Task: estimate the MS2 result for ScCsSe₂O₈ (space group P3̄m1).
Answer: theoretical minimum direct band gap 4.199 eV

Task: estimate the r2SCAN+D3(BJ) result for Ne (space group Im-3m) (+1% biaxial strain in the (001) plane).
Answer: energy relative to the unstrained structure -0.030 meV per atom and average in-plane stress (σxx + σyy)/2 (tensile > 0) -0.017 GPa

Q: What does HSE06 hybrid DFT give for Y₅CoHg₄ intermetallic (space group P4/mmm) (at 1 GPa)?
A: The net magnetic moment μ is 0.1 μB/atom.

Q: What does r2SCANh give for LiCuAlGaSe₄ (space group Aem2) (remark: doubtful: it includes the strain energy of another functional's geometry)?
A: The energy per atom referenced to the I4̄ atomic arrangement is -0.063 meV per atom.

Task: estimate the DFT (PBEsol) result for Mg₃Hg₃Se₅Te (space group P3m1) (on the lattice of Cd3Hg3Se5Te).
Answer: ⟨dNN⟩ 2.654 Å and mean bond length between the Mg site and its 4 nearest neighbours 2.650 Å

Task: estimate the DFT (PBEsol) result for SrPbTe₂ (strontium lead telluride) (space group P4/mmm) (on the lattice of CaPbTe2).
Answer: VRH shear modulus G 24.09 GPa, modulus of elasticity (Hill average) 62.82 GPa, elastic stiffness constant C11 89.82 GPa, elastic stiffness constant C12 61.15 GPa and elastic stiffness constant C13 11.63 GPa

Task: estimate the r2SCAN meta-GGA result for HgAl₄P₄Te (space group R3m).
Answer: ΔHf -0.5 eV atom⁻¹

Q: What does TPSS give for Rb₂PbTe₂ (rubidium lead telluride) (space group Ibam) (remark: doubtful: it includes the strain energy of another functional's geometry)?
A: The ΔHf is -0.8 eV atom⁻¹.

Task: estimate the r2SCAN+D3(BJ) result for BiSe₂ (bismuth selenide) (space group C2/m) (+0.75% biaxial strain in the (001) plane).
Answer: conduction-band effective mass 0.22 mₑ

Q: What does r2SCAN meta-GGA give for Fr₃KBr₄ (francium potassium bromide) (space group Cmmm) (+3% uniaxial strain along [010])?
A: The average volume per atom is 49 A^3/atom.

Q: What does r2SCAN meta-GGA give for In3Sb2As (space group I4/mmm) (+1.6% uniaxial strain along [110])?
A: The average Poisson strain is -0.275 %.

Q: What does DFT (PBEsol) give for ScGeNO₂ (space group Imma) (on the lattice of ScTiNO2)?
A: The hole effective mass mh* harmonically averaged over directions is 0.632 mₑ and the optical transition energy (median) is 5.359 eV.

Q: What does r2SCAN+D3(BJ) give for VPt₂Se₆ (vanadium platinum selenide) (space group P3̄m1) (on the lattice of VPt2S6)?
A: The net magnetic moment μ is 0.1 μB/atom.

Task: estimate the SevenNet-0 (machine-learned potential) result for Ga₂NAs (space group R3m) (+1.6% biaxial strain in the (0001) plane).
Answer: energy relative to the unstrained structure 3.747 meV per atom and average in-plane stress (σxx + σyy)/2 (tensile > 0) 2.110 GPa

Task: estimate the rev-vdW-DF2 result for TaRu₂Al₅ intermetallic (space group I4/mmm) (at 6 GPa).
Answer: density of states within about 0.2 eV of the Fermi energy 0.626 states/eV per atom

Q: What does r2SCAN meta-GGA give for Ta2GaC (space group R-3m)?
A: The elastic-constant Debye temperature TD is 302.7 K.

Task: estimate the DFT (PBEsol) result for Na3InCl6 (space group R3).
Answer: average volume per atom 25 A^3/atom

Task: estimate the optPBE-vdW result for Al₅PtNi₂ intermetallic (space group I4/mmm).
Answer: average volume per atom 14 A^3/atom

Task: estimate the PET-OMAD-S (machine-learned potential) result for Ga4Al2N5As (space group Cm).
Answer: average volume per atom 13 A^3/atom

Q: What does mBEEF give for BeCN₂ (space group I4̄2d) (+1.5% biaxial strain in the (001) plane)?
A: The average volume per atom is 10 A^3/atom.

Task: estimate the DFT (PBEsol) result for V₃CoN₂ (vanadium cobalt nitride) (space group P6₃/mmc).
Answer: net magnetic moment μ 0.1 μB/atom

Task: estimate the DFT-LDA result for Ti₄Mo₃ intermetallic (space group Cm) (at 5 GPa).
Answer: density of states within about 0.2 eV of the Fermi energy 1.164 states/eV per atom

Task: estimate the DFT-LDA result for GeSe (space group P6₃/mmc) (at 1 GPa).
Answer: density of states within about 0.2 eV of the Fermi energy 0.156 states/eV per atom and average electron speed at the Fermi level 6.360 10⁵ m/s

Experiment gives CuAlSiTe4 (tetragonal) a density of 4.86 g/cm³ (calculated from X-ray cell).
Q: What does HSE06 hybrid DFT give for CuAlSiTe₄ (space group I4̄)?
A: The a-axis length is 6.087 Å, the c is 11.23 Å, the density is 5.021 g/cc, the ⟨dNN⟩ is 2.552 Å, the minimum first-shell distance around Si is 2.525 Å and the longest Si bond length in the first coordination shell is 2.525 Å.

Q: What does TASK give for BaRhO₆Cl (space group P312) (remark: doubtful)?
A: The hole effective mass mh* harmonically averaged over directions is 3.138 mₑ.

Q: What does DFT (PBEsol) give for Hf₂TaB₆ (hafnium tantalum boride) (space group P6/mmm)?
A: The ΔHf is -1.0 eV atom⁻¹.

Q: What does WC give for B2 MnPd (remark: not the ground state; doubtful)?
A: The average electron speed at the Fermi level is 4.930 10⁵ m/s.

Task: estimate the rev-vdW-DF2 result for ThOI₂ (space group R3m).
Answer: VRH shear modulus G 19.36 GPa, modulus of elasticity (Hill average) 50.07 GPa, elastic stiffness constant C11 135.9 GPa, elastic stiffness constant C12 64.15 GPa and elastic stiffness constant C13 8.24 GPa

Task: estimate the r2SCAN+D3(BJ) result for CuAgC8As6 (space group Cm).
Answer: density 4.836 g/cc, ⟨dNN⟩ 1.665 Å, a-axis length 12.13 Å, b lattice parameter 7.439 Å, c 6.100 Å and conventional-cell β 116.6 degrees

Task: estimate the HSE06 hybrid DFT result for Sc2SnSb (space group Cmcm).
Answer: ΔHf -0.9 eV atom⁻¹

Task: estimate the HSE06+D3 result for C8H4N2Se2 (space group P21/c).
Answer: minimum first-shell distance around N 1.282 Å and longest N bond length in the first coordination shell 1.383 Å

Task: estimate the r2SCAN meta-GGA result for CsCl-type RhIn (space group Pm3̄m) (+1.5% uniaxial strain along [111]).
Answer: theoretical band gap Eg 0.0 eV